[r2SCAN] nickel monosilicide [Pnma, No. 62], interstitial vanadium diffusion, axes b < a < c: vanadium Bader net charge in the minimum-energy state = 0.92 e, magnetic moment of the vanadium atom in the minimum-energy configuration = 0.86 μB, ground-state relaxation volume = 17.9 Å3, nearest vanadium-silicon separation in the lowest-energy state = 2.39 Å, nearest vanadium-nickel separation in the lowest-energy state = 2.47 Å
[r2SCAN] nickel disilicide [Fm-3m, No. 225], interstitial vanadium diffusion: vanadium Bader net charge in the minimum-energy state = 0.78 e, magnetic moment of the vanadium atom in the minimum-energy configuration = 0 μB, ground-state relaxation volume = 7.8 Å3, nearest vanadium-silicon separation in the lowest-energy state = 2.43 Å, nearest vanadium-nickel separation in the lowest-energy state = 2.76 Å